## aluminum indium selenide Al3InSe4 [Pm-3m], uniaxial strain ∥ [110]: +1.6%
PET-MAD-S 1.6 (machine-learned potential) results
E_strain: 0.988 meV per atom
stress along the uniaxial loading direction (positive for tension): 1.016 GPa

## Nb5Ga intermetallic [P2/m], uniaxial strain ∥ [100]: -0.75%
hybrid DFT (HSE06) results
computed energy band gap: 0.00 eV

## RuCu7 intermetallic [Fm-3m]
vdW-DF-cx results
density of electronic states g(E) within roughly 0.2 eV on either side of the Fermi level: 0.671 states/eV per atom

## silver sodium yttrium chloride AgNa2YCl6 [R3], fixed KNa2YCl6 cell
DFT-PBEsol results
low-frequency dielectric constant: 7.5